Simulation summary

HSE06-D3(BJ) gives the band of the bend of OH bonded to Si (mixed with the motion of the slab's own bonds; one mode per cell) at the reacting site before the step O-HfCl3* + H2 → O-HfHCl2* + HCl (earlier: HfCl4 binds at O-H and loses Cl as HCl) on (101) surface of α-cristobalite SiO2 with 4.9 Q³ silanols/nm² (1.6 nm² surface cell) (remark: such values missed their lab check in r2SCAN+rVV10; less sure, as it couples to atoms that were held) a harmonic frequency ω of 862 cm-1.